First-principles data

r²SCAN gives BaAuZnGa2 [I-4m2] an occupation n_4s per Ga atom of 1.5, a normalized first moment of the occupied Ga 4s projected density of states about EF of -6.15 eV, an occupation n_4p per Ga atom of 2.8 and a normalized first moment of the occupied Ga 4p projected density of states about EF of -2.49 eV.